crystal  space group  theory  net moment [μB per atom]
tetragonal KSr2Ta4Ru8Sn4  P4/mmm  r2SCAN+rVV10  0.04
rhombohedral Pt9Te7  R3m  r2SCAN+rVV10  0.00